| Formula | Symmetry | Case | Method | Net spin on all the Hf atoms [electrons] | Net spin on all the La atoms [electrons] | Net spin on all the O atoms [electrons] |
|---|---|---|---|---|---|---|
| monoclinic HfO2 | P21/c | La on Hf's site next to a vacancy of O, charge +2, spin 1/2, on the O site with 3 Hf at a mean 2.08 Å, about C1 symmetry | r2SCAN on HSE06 geometries | -0.04 | 0.00 | 1.04 |